Simulation summary

1. monoclinic ScAl3N4(010) [wurtzite (11-20)]/hexagonal MoS2(0001) junction: r²SCAN+rVV10 work of separation 0.440 J/m², shortest distance across 2.86 Å, interface dipole -0.300 eV
2. tetragonal ZnF2(101)/TiO2(101) (P4_2/mnm) junction, lattice match 2: r²SCAN+rVV10 work of separation 2.19 J/m², shortest distance across 2.02 Å, interface dipole 0.908 eV
3. orthorhombic LaScO3(100)/cubic Ge(110) junction: r²SCAN+rVV10 work of separation 1.38 J/m², shortest distance across 1.92 Å, interface dipole -1.69 eV
4. hexagonal Co(10-11)/tetragonal Cu2CdSiTe4(110) junction: r²SCAN+rVV10 (remark: this method failed a lab check: work of separation) work of separation 1.70 J/m²
5. trigonal MgI2(0001)/rhombohedral RbLaO2(0001) junction: r²SCAN+rVV10 work of separation 0.154 J/m², shortest distance across 3.76 Å, interface dipole 0.956 eV
6. cubic PbS(100)/sodalite-type Ca4Al6O13(100) junction: r²SCAN+rVV10 work of separation 0.758 J/m², shortest distance across 2.27 Å, interface dipole 1.07 eV
7. Cmcm CsCuO(110) on R-3m CuInO2(01-12): r²SCAN+rVV10 work of separation 0.727 J/m², shortest distance across 2.26 Å, interface dipole -3.49 eV
8. monoclinic LaVO4(010)/rock-salt LuN(100) junction: r²SCAN+rVV10 work of separation 1.28 J/m², shortest distance across 1.92 Å, interface dipole 1.08 eV
9. Pm-3m YMg(100) on Cmc21 Y3GaO6(110): r²SCAN+rVV10 (remark: this method failed a lab check: work of separation) work of separation 1.60 J/m²
10. cubic MgS(100)/β-In2S3(001) junction: r²SCAN+rVV10 work of separation 1.00 J/m², shortest distance across 2.55 Å, interface dipole -0.588 eV
11. rock-salt NaH(100)/orthorhombic MgGeN2(100) junction: r²SCAN+rVV10 work of separation 1.16 J/m², shortest distance across 1.61 Å, interface dipole -2.52 eV
12. fcc Al(111)/orthorhombic As2O5(101) junction: r²SCAN+rVV10 (remark: this method failed a lab check: work of separation) work of separation 2.96 J/m²
13. tetragonal Ta2Si(211)/tetragonal Y2BiO2(001) junction: r²SCAN+rVV10 work of separation 2.66 J/m², shortest distance across 3.00 Å, contact potential 0.457 eV
14. I41/a SrMoO4(001) on P31c Si3N4(10-10): r²SCAN+rVV10 work of separation 1.45 J/m², shortest distance across 1.66 Å, interface dipole -1.38 eV
15. Pnma SnS(100) on P42/nmc Zn3P2(101): r²SCAN+rVV10 work of separation 0.524 J/m², shortest distance across 2.56 Å, interface dipole -0.704 eV
16. R-3m KYS2(10-14) on P63/mmc BaAgP(11-20): r²SCAN+rVV10 work of separation 0.732 J/m², shortest distance across 2.73 Å, interface dipole -0.0403 eV